DFT results

Crystal & Space group & System & Functional & Result \\
\hline
Zr4BN & Imma & - & r2SCAN meta-GGA & surface energy γ of the lowest-energy face in its most stable termination 1.86 J m⁻²; work function of the most stable termination of the lowest-energy surface 4.28 eV \\
Ag2CdGeTe4 & I-4 & - & the study of doping limits (r2SCAN+rVV10, against HSE06's band edges) & E_CBM − E_pin for n-type doping 0.36 eV; VBM-referenced Fermi energy at the hole-doping limit 0.07 eV; lower of the n-type and p-type doping limits 0.07 eV \\
Ti4As3 & I-43d & - & DFT (PBEsol) & bulk elastic modulus 146 GPa \\
Ca2Ge3O8 & C2/m & - & r2SCAN (on a learned potential's structures, which DFT didn't relax again where its forces were small, with any size correction from that potential's own relaxations) & migration energy for vacancy-mediated O diffusion along the most favorable pathway 0.49 eV \\
ZnBeGe2N4 & Pc & - & r2SCAN meta-GGA & Eb (hydrogenic donor) 42.5 meV; donor Bohr radius 17.3 Å; total (electronic + ionic) dielectric constant ε0 for screening of a point charge 9.7 \\
CaAgGe & P-62m & - & r2SCAN meta-GGA & volumetric mass density 5.70 g/cm3; energy relative to the most stable decomposition products 83 meV/atom; cohesive energy of the solid 3.39 eV/atom; electronic DOS g(EF) 0.46 per eV per atom \\
Ca3BN3 & P4/mmm & neutral N vacancy & r2SCAN meta-GGA & change in total supercell magnetisation on introducing a vacancy 0.00 μB \\
CoSi3P3 & P2_1 & - & DD-r2SCANH & DD-r²SCANH direct–fundamental gap difference Eg,dir − Eg 0.15 eV \\